DFT results

| formula | case | method | remark | result |
|---|---|---|---|---|
| amorphous mixed oxide of indium, gallium and zinc in the atomic proportions 1:3:2 | Zn atom (bonded to 4 O; 3.75 Å from the defect) at interstitial H (charge +1; as a hydroxyl; nearest metals Ga at 2.3 Å, Ga at 2.4 Å, Zn at 2.5 Å, Zn at 2.9 Å and Ga at 3.1 Å) | HSE06 on r2SCAN geometries | such values missed their lab check; a learned potential made the glass; includes a lasting rearrangement of the glass | ⁶⁷Zn quadrupolar coupling constant C_Q 12.2 MHz |
| amorphous mixed oxide of indium, gallium and zinc in the atomic proportions 3:2:1 | Zn atom (bonded to 4 O; 3.53 Å from the defect) at an O vacancy (charge +2; the missing O was bonded to 1 In and 2 Ga; nearest metals In at 2.3 Å, Ga at 2.3 Å, Ga at 2.4 Å, In at 2.9 Å and In at 3.4 Å) | DFT (r2SCAN) | such values missed their lab check; a learned potential made the glass; includes a lasting rearrangement of the glass | ⁶⁷Zn quadrupolar coupling constant C_Q 23.4 MHz; asymmetry parameter of the nuclear quadrupole interaction 0.68 |
| amorphous oxide of Ga and Zn in the atomic ratio 1:1 | Zn atom (bonded to 4 O at 1.92 to 2.13 Å), quenched structure 5, no defects | r2SCAN with semicore states | such values missed their lab check; a learned potential made the glass; the sign means little, as η is near 1 | ⁶⁷Zn quadrupolar coupling constant C_Q -13.9 MHz |
| amorphous In-Zn oxide (In:Zn = 1:2) | Zn atom (bonded to 5 O; 3.86 Å from the defect) at interstitial H (charge -1; as H on metal; nearest metals Zn at 1.6 Å, In at 1.9 Å, Zn at 2.1 Å, Zn at 2.6 Å and Zn at 3.2 Å) | LAK on r2SCAN geometries | such values missed their lab check; a learned potential made the glass; usually not the lowest form at this charge | ⁶⁷Zn quadrupolar coupling constant C_Q -29.7 MHz |
| amorphous In-Ga-Zn oxide (In:Ga:Zn = 2:1:3) | Zn atom (bonded to 4 O; 3.59 Å from the defect) at an O vacancy (charge +2; the missing O was bonded to 2 Ga and 2 Zn; nearest metals Ga at 1.9 Å, Zn at 2.4 Å, Ga at 2.4 Å, Zn at 2.5 Å and Zn at 3.6 Å) | DFT (r2SCAN) | such values missed their lab check; a learned potential made the glass; includes a lasting rearrangement of the glass | ⁶⁷Zn quadrupolar coupling constant C_Q 18.0 MHz; asymmetry parameter of the nuclear quadrupole interaction 0.62 |
| amorphous In-Ga-Zn oxide (In:Ga:Zn = 1:3:6) | Zn atom (with a share of the trapped electrons; neighbours O at 1.94, 1.99 and 2.01 Å; nearest metal In at 2.61 Å; 2.53 Å from the defect) at an O vacancy holding one H (charge -1; as H on metal; the missing O was bonded to 1 Ga and 2 Zn; nearest metals Ga at 1.8 Å, Zn at 1.9 Å, Zn at 2.5 Å, Ga at 2.9 Å and Zn at 3.4 Å) | HSE06 on r2SCAN geometries | such values missed their lab check; a learned potential made the glass; it may ionize in a larger cell; metals trap two of the electrons, and in HSE06 such forms are almost never as stable as charge +1 | ⁶⁷Zn quadrupolar coupling constant C_Q -18.9 MHz; asymmetry parameter of the nuclear quadrupole interaction 0.61 |
| underdense amorphous InGaZnO4 of density 5.24 g/cm³ | Zn atom (bonded to 3 O; to 4 O without the defect; 1.80 Å from the defect) at an O vacancy with one H 2.5 Å away (charge -1; as H on metal; the missing O was bonded to 2 In and 2 Zn; the metals nearest to the vacant site are In at 1.7 Å, Zn at 1.8 Å, In at 2.1 Å, Zn at 2.3 Å and Ga at 3.4 Å) | LAK on r2SCAN geometries | such values missed their lab check; a learned potential made the glass; it may ionize in a larger cell; metals trap two of the electrons, and in HSE06 such forms are almost never as stable as charge +1; the sign means little, as η is near 1 | ⁶⁷Zn quadrupolar coupling constant C_Q 27.1 MHz |
| amorphous mixed oxide of indium, gallium and zinc in the atomic proportions 1:4:1 | Zn atom (bonded to 4 O; 2.45 Å from the defect) at interstitial H (charge -1; as H on metal; nearest metals Ga at 1.6 Å, Zn at 2.4 Å, Ga at 2.8 Å, Zn at 2.9 Å and Ga at 3.0 Å) | LAK on r2SCAN geometries | such values missed their lab check; a learned potential made the glass; usually not the lowest form at this charge; the sign means little, as η is near 1 | ⁶⁷Zn quadrupolar coupling constant C_Q -28.0 MHz |
| amorphous oxide of In and Zn in the atomic ratio 2:1 | Zn atom (bonded to 4 O; 2.62 Å from the defect) at interstitial H (charge +1; as a hydroxyl; nearest metals Zn at 2.4 Å, Zn at 2.5 Å, In at 2.6 Å, Zn at 2.6 Å and Zn at 3.0 Å) | HSE06 on r2SCAN geometries | such values missed their lab check; a learned potential made the glass | ⁶⁷Zn quadrupolar coupling constant C_Q 25.8 MHz |
| amorphous oxide of In and Zn in the atomic ratio 1:3 | Zn atom (bonded to 4 O at 1.93 to 2.02 Å), quenched structure 6, no defects | LAK on r2SCAN geometries | such values missed their lab check; a learned potential made the glass | ⁶⁷Zn quadrupolar coupling constant C_Q 13.3 MHz |
| amorphous oxide of Ga and Zn in the atomic ratio 1:2 | Zn atom (bonded to 5 O; 3.91 Å from the defect) at an O vacancy holding one H (charge -1; as H on metal; the missing O was bonded to 1 Ga and 3 Zn; nearest metals Ga at 1.7 Å, Zn at 1.9 Å, Zn at 2.1 Å, Zn at 2.3 Å and Ga at 3.5 Å) | DFT (r2SCAN) | such values missed their lab check; a learned potential made the glass; metals trap two of the electrons, and in HSE06 such forms are almost never as stable as charge +1 | ⁶⁷Zn quadrupolar coupling constant C_Q 22.5 MHz; asymmetry parameter of the nuclear quadrupole interaction 0.74 |
| amorphous oxide of Ga and Zn in the atomic ratio 1:5 | Zn atom (bonded to 4 O; 3.38 Å from the defect) at an O vacancy holding one H (charge +1; as H on metal; the missing O was bonded to 2 Ga and 1 Zn; nearest metals Ga at 1.9 Å, Ga at 2.0 Å, Zn at 2.6 Å, Zn at 3.0 Å and Zn at 3.4 Å) | HSE06 on r2SCAN geometries | such values missed their lab check; a learned potential made the glass | ⁶⁷Zn quadrupolar coupling constant C_Q 19.8 MHz |
| amorphous mixed oxide of indium, gallium and zinc in the atomic proportions 5:1:6 | Zn atom (bonded to 5 O and 1 H; to 5 O without the defect; 1.86 Å from the defect) at interstitial H (charge -1; as H on metal; nearest metals Zn at 1.6 Å, Zn at 1.9 Å, In at 2.0 Å, Zn at 2.2 Å and In at 3.4 Å) | DFT (r2SCAN) | such values missed their lab check; a learned potential made the glass; usually not the lowest form at this charge | ⁶⁷Zn quadrupolar coupling constant C_Q 13.4 MHz; asymmetry parameter of the nuclear quadrupole interaction 0.09 |
| amorphous oxide of In and Zn in the atomic ratio 1:1 | Zn atom (bonded to 4 O; 3.82 Å from the defect) at an O vacancy with one H 2.3 Å away (charge -1; as H on metal; the missing O was bonded to 1 In and 3 Zn; the metals nearest to the vacant site are In at 1.9 Å, Zn at 2.0 Å, Zn at 2.2 Å, Zn at 2.2 Å and In at 3.0 Å) | DFT (r2SCAN) | such values missed their lab check; a learned potential made the glass; it may ionize in a larger cell; metals trap two of the electrons, and in HSE06 such forms are almost never as stable as charge +1 | ⁶⁷Zn quadrupolar coupling constant C_Q -31.0 MHz; asymmetry parameter of the nuclear quadrupole interaction 0.39 |
| amorphous mixed oxide of indium, gallium and zinc in the atomic proportions 5:1:3 | Zn atom (bonded to 4 O at 1.92 to 2.04 Å) (the highest in coupling of 3 such), quenched structure 5, no defects | LAK on r2SCAN geometries | such values missed their lab check; a learned potential made the glass | ⁶⁷Zn quadrupolar coupling constant C_Q 33.4 MHz |
| amorphous mixed oxide of indium, gallium and zinc in the atomic proportions 1:1:4 | Zn atom (neighbours O at 1.96, 2.04, 2.04 and 2.50 Å; H at 1.68 Å; nearest metal Zn at 2.94 Å; 1.68 Å from the defect) at an O vacancy holding two H (charge 0; as two H on metals; the missing O was bonded to 2 In and 2 Zn; nearest metals In at 2.0 Å, Zn at 2.1 Å, Zn at 2.2 Å, In at 2.9 Å and Ga at 3.1 Å) | LAK on r2SCAN geometries | such values missed their lab check; a learned potential made the glass | ⁶⁷Zn quadrupolar coupling constant C_Q -14.8 MHz; asymmetry parameter of the nuclear quadrupole interaction 0.31 |